Computed values

Calculations on a neutral N-on-P antisite in Ga3Al3N4P2 [P-4m2] (48-atom cell) with r2SCAN+D4 yield a calculated max. energy gap near EF of 0.434 eV and a calculated electronic gap between occupied and empty levels of 0.434 eV.
Calculations on a neutral Vac_O center (4-fold site) in Ba₃SiO₅ (tribarium silicate) [P4̄3m, #215] (supercell of 36 atoms) with DFT-HSE06 yield a calculated max. energy gap near EF of 3.034 eV and a calculated electronic gap between occupied and empty levels of 3.034 eV.
With sX-LDA, we obtain for delafossite copper indium oxide a calculated max. energy gap near EF of 1.664 eV and a calculated electronic gap between occupied and empty levels of 1.664 eV.
With DFT-r2SCAN, we obtain for a neutral Hᵢ center in RbScCr₂O₈ [C2/m, #12] (supercell of 48 atoms) a calculated max. energy gap near EF of 2.069 eV and a calculated electronic gap between occupied and empty levels of 0.558 eV.